ZnIn2SnP4 [I-42m]
functional: strained cells' stresses (r2SCAN)
longitudinal modulus used as AMSET input: 122 GPa

ilmenite-type CuO3V [No. 148]
functional: strained cells' stresses (r2SCAN)
longitudinal modulus used as AMSET input: 218 GPa

rhombohedral Bi2SrTe4 [No. 166], temperature: 600, bands: hse06, carriers: electrons, doping: 19
functional: strained cells' stresses (r2SCAN+rVV10)
longitudinal modulus used as AMSET input: 55 GPa

rhombohedral MgSTeZn [No. 160]
functional: strained cells' stresses (r2SCAN+rVV10)
longitudinal modulus used as AMSET input: 83 GPa

cubic Cd3HgTe4 [No. 215]
functional: strained cells' stresses (r2SCAN+rVV10)
longitudinal modulus used as AMSET input: 61 GPa

orthorhombic Mg4N4Ti [No. 63], temperature: 900, bands: hse06, carriers: holes, doping: 19
functional: strained cells' stresses (r2SCAN)
longitudinal modulus used as AMSET input: 221 GPa

scheelite SrWO4 [I41/a]
functional: strained cells' stresses (r2SCAN+U)
longitudinal modulus used as AMSET input: 121 GPa

rhombohedral AlBiCdTe [No. 160]
functional: strained cells' stresses (r2SCAN+rVV10)
longitudinal modulus used as AMSET input: 70 GPa

rock-salt CdS [No. 225], temperature: 600, bands: hse06, carriers: holes, doping: 21
functional: strained cells' stresses (r2SCAN+rVV10)
longitudinal modulus used as AMSET input: 140 GPa

tetragonal GeLi2Te4Zn [No. 82]
functional: strained cells' stresses (r2SCAN+rVV10)
longitudinal modulus used as AMSET input: 48 GPa

tetragonal Be2CuGaSe4 [No. 121]
functional: strained cells' stresses (r2SCAN)
longitudinal modulus used as AMSET input: 132 GPa

monoclinic P6S18Zn4 [No. 12]
functional: strained cells' stresses (r2SCAN+rVV10)
longitudinal modulus used as AMSET input: 31 GPa

rhombohedral O3SnZr [No. 160], temperature: 900, bands: hse06, carriers: holes, doping: 19
functional: strained cells' stresses (r2SCAN)
longitudinal modulus used as AMSET input: 181 GPa

monoclinic Bi3S6Y [No. 11]
functional: strained cells' stresses (r2SCAN+rVV10)
longitudinal modulus used as AMSET input: 73 GPa

monoclinic Ag2S3Te [No. 9]
functional: strained cells' stresses (r2SCAN+rVV10)
longitudinal modulus used as AMSET input: 47 GPa

Cu2ZnSiS4 [Pmn21]
functional: strained cells' stresses (r2SCAN)
longitudinal modulus used as AMSET input: 138 GPa